Within r2SCAN, FeRu₃Al₁₂ (Amm2) is found to have an a-axis lattice constant of 6.469 Å, a lattice constant b of 9.096 Å, a lattice constant c of 9.094 Å, a ρ of 4.238 g/cm3, an average nearest-neighbor distance of 2.409 Å and a d_min(Al–first shell) of 2.351 Å. Within r2SCAN, LaTeSe₂O (P4/nmm) (+0.75% isotropic strain within the (001) plane) is found to have an a-axis lattice constant of 4.182 Å, a lattice constant c of 13.82 Å, a ρ of 6.053 g/cm3, an average nearest-neighbor distance of 2.577 Å, a d_min(Se–first shell) of 2.550 Å and a longest Se bond length in the first coordination shell of 3.217 Å.